First-principles data

r2SCAN molecular dynamics predicts that one impact of a neutral 75 eV Ar atom on fluorine-terminated silicon (100) in the 2×1 reconstruction (one F at each end of every dimer) (incident along the normal, aimed at a point 0.1 Å from the middle of the widest gap between the top atoms, on a line that passes 1.89 Å from Si 1.2 Å below the top and 0.15 Å from Si 2.5 Å below the top, slab at 0 K) (remark: the slab is thin for this impact; one trajectory, not a mean) has a kinetic energy of the atoms that stay (at the run's end, after 538 fs) of 3.10 eV, a gain in potential energy (at the run's end, after 538 fs) of 14.34 eV and an energy carried off by the damping that stands for the surrounding solid (at the run's end, after 538 fs) of 12.09 eV.